Formula & System & Method & Remark & Rice-Wang change in the work of separation per solute atom (negative if embrittling) (solute at its most stable site on either fracture surface) [eV] \\
\hline
S-doped Σ3(110) twist grain boundary in bcc molybdenum & one solute atom per 0.84 nm² & RPBE & only its sign in r2SCAN was checked against measurements & -3.77 \\